Simulation summary

When Ga₈P₂As₃Sb₃ (Pm) is calculated with DFT-r2SCAN, the lattice parameter a is 8.209 angstrom, the lattice parameter b is 4.096 angstrom and the lattice parameter c is 11.56 angstrom.
We ran DFT-r2SCAN on the (001) surface of CsF2 (I4/mmm) (7.1 Å film) and found that its surface energy is 0.2 J m-2.
We ran DFT-r2SCAN on Cs4AuBr3 (Cmmm) and found that its cell volume per atom is 49 A^3/atom.
When Fe-site Ti in Heusler MnFe₂Si (1-in-16 replacement) is calculated with DFT-PBEsol, the average DOS within approximately ±0.4 eV of the Fermi level is 0.894 states/eV per atom, the spin polarisation near the Fermi level is 61.03 %, the total magnetic moment per cell is 25.36 μ_B and the maximum atom-resolved spin moment is 2.397 μ_B.
When a 2D sheet of PbGeI₄ (C2/m) (1 layer thick) is calculated with r²SCAN+rVV10 (remark: doubtful), the hole conductivity effective mass (directional harmonic mean) is 0.955 m_0.
When neutral Au on the Al site (site 1 of 4) in CaAu₄Al₈Si (P4mm) (28-site supercell, all Δμ = 0 relative to the elemental phases) is calculated with DFT-r2SCAN, the ΔE_f is -0.1 eV.
We ran DFT-HSE06 on BaSrSi₃ (Amm2) (remark: doubtful: it includes the strain energy of another functional's geometry) and found that its heat of formation is -0.4 eV per atom.
When a neutral H interstitial defect in InGa₃P₂As₂ (Pmm2) (32-site supercell, all Δμ = 0 relative to the elemental phases) is calculated with DFT-PBEsol, the ΔE_f is 1.6 eV.
We ran rVV10 on Zr-site Gd in ZrTiSe₄ (P2/m) (1-in-4 replacement) and found that its average DOS within approximately ±0.4 eV of the Fermi level is 0.249 states/eV per atom, its spin polarisation near the Fermi level is 2.63 %, its total magnetic moment per cell is 6.903 μ_B and its maximum atom-resolved spin moment is 6.890 μ_B.
When a neutral Si vacancy (site 5 of 5) in Ti3Si5C8 (Pm) (32-atom cell, from the pure elements) is calculated with DFT-r2SCAN (remark: doubtful: the cell, or its vacuum, may be too small for this result), the ΔE_f is 6.4 eV.
We ran DFT-PBEsol on Zr₃TiN (C2/m) and found that its cell volume per atom is 18 A^3/atom.
We ran HSE06+D3(BJ) on a 2D sheet of WMo₂S₆ (Cm) (4-layer) (remark: doubtful) and found that its E_vac − E_VBM is 5.7 eV.
We ran DFT-PBEsol on the neutral Y vacancy in YAuSi (P31m) (periodic cell with 27 atoms) and found that its average DOS within approximately ±0.4 eV of the Fermi level is 0.373 states/eV per atom.
We ran PET-OMAD-S (machine-learned potential) on a (001) slab of V₃W (Cmcm) (slab thickness = 4.3 Å) and found that its surface energy is 2.7 J m-2.
We ran DFT-r2SCAN on the (100) surface of CaNi2Ga2 (I4/mmm) (8.1 Å film) and found that its surface energy is 1.2 J m-2.
When a 2D sheet of LiZnCl₃ (Cmc2₁) (1 layer thick) is calculated with DFT (LDA), the E_vac − E_CBM is 3.5 eV.